{"formula": "AsKZn", "sg": "P63/mmc", "xc": "DFT (r2SCAN)", "magnetic moment [Bohr magnetons per atom]": 0.00}
{"formula": "As2Ba3Rb3Sb", "sg": "P-62m", "xc": "r2SCAN+rVV10", "ΔEf [eV per atom]": -0.94}
{"formula": "Li2PbSn2", "sg": "I4mm", "xc": "DFT (r2SCAN)", "ΔEf [eV per atom]": -0.19}
{"formula": "Pb2SnO4", "sg": "P42/mbc", "xc": "DFT (r2SCAN)", "magnetic moment [Bohr magnetons per atom]": 0.00}
{"formula": "Ag4I4PbS", "sg": "P63mc", "xc": "HSE06 with spin-orbit coupling", "uniaxial spin fraction at the CB edge (HSE06) [%]": 50, "CBM spin splitting (HSE06) [meV]": 33, "bandgap calculated using HSE06 with SOC [eV]": 1.59, "HSE06 spin splitting at the valence band maximum [meV]": 0.000, "HSE06 conduction-band-edge Rashba constant [eV Å]": 0.65, "overall single-axis fraction of the CBM spin texture (HSE06) [%]": 50}
{"formula": "Sr2AgGaI", "sg": "R3m", "xc": "DFT (PBEsol)", "ρ_calc [g cm⁻³]": 5.15, "electronic DOS g(EF) [per eV per atom]": 0.55}
{"formula": "Hg2Na", "sg": "P6/mmm", "xc": "DFT (PBEsol)", "ρ_calc [g cm⁻³]": 10.06, "electronic DOS g(EF) [per eV per atom]": 0.32, "experiment": "density 9.96 g/cm³ (modified AlB2 type, X-ray density from lattice parameters)"}
{"formula": "NNaO2Ti2", "sg": "P-3m1", "xc": "DFT (r2SCAN)", "ΔEf [eV per atom]": -2.49}
{"formula": "BaPtO2", "sg": "Cmcm", "xc": "hybrid DFT (HSE06)", "computed direct gap Eg^dir [eV]": 3.56}
{"formula": "CN2Pa2", "sg": "P-3m1", "xc": "DFT (r2SCAN)", "ΔEf [eV per atom]": -1.45}
{"formula": "La2PoSn", "sg": "P63/mmc", "case": "nonmagnetic calculation", "xc": "DFT (r2SCAN)", "ΔEf [eV per atom]": -1.25}
{"formula": "ordered HfGeTe2.5Se0.5", "sg": "Cm", "xc": "r2SCAN+rVV10", "computed direct gap Eg^dir [eV]": 0.31}
{"formula": "HgO2Rb2", "sg": "I4/mmm", "xc": "DFT (r2SCAN)", "remark": "without LO-TO splitting", "maximum zone-center phonon frequency (no LO-TO splitting) [cm-1]": 600}
{"formula": "NaPd6TlB2", "sg": "P6/mmm", "xc": "DFT (r2SCAN)", "ΔEf [eV per atom]": -0.32}
{"formula": "AgCl6Nb", "sg": "P1", "xc": "r2SCAN+rVV10", "ΔEf [eV per atom]": -1.34}
{"formula": "FLaO5Ti2", "sg": "Pnma", "xc": "DFT (r2SCAN)", "cell volume per atom [Å³ per atom]": 12.3}
{"formula": "CaGa2Ni", "sg": "Cmcm", "xc": "r2SCAN, from the optical spectrum", "Drude plasma frequency [eV]": 5.03}
{"formula": "CaCd2Mg", "sg": "Fm-3m", "xc": "DFT (PBEsol)", "phonon-limited resistivity along the most conductive direction at 300 K [uOhm cm]": 14.82, "ρ_max/ρ_min over crystal directions": 1.00, "electrical resistivity of a square nanowire 8 nm wide at 300 K [uOhm cm]": 24.7}
{"formula": "Ba2PdTe", "sg": "R-3m", "xc": "r2SCAN+rVV10", "ρ_calc [g cm⁻³]": 5.50, "cohesive energy (E_coh) [eV per atom]": 4.06}
{"formula": "Ga6S7", "sg": "P3m1", "xc": "DFT (PBEsol)", "computed direct gap Eg^dir [eV]": 1.55}
{"formula": "RbTaB6O12", "sg": "R-3c", "xc": "r2SCAN+rVV10", "ρ_calc [g cm⁻³]": 3.82, "E_hull (compound itself excluded from the hull) [meV/atom]": 33, "cohesive energy (E_coh) [eV per atom]": 6.76}
{"formula": "GeHf2P", "sg": "P63/mmc", "xc": "DFT (PBEsol)", "temperature coefficient of the phonon-limited resistivity at 300 K [% per K]": 0.36}
{"formula": "Bi3La4Te", "sg": "Pm-3m", "xc": "linear response in r2SCAN", "electron-phonon mass enhancement parameter λ at the r2SCAN level": 0.18}
{"formula": "AsNa2SbSe4", "sg": "P1", "xc": "r2SCAN+rVV10", "cell volume per atom [Å³ per atom]": 26.5}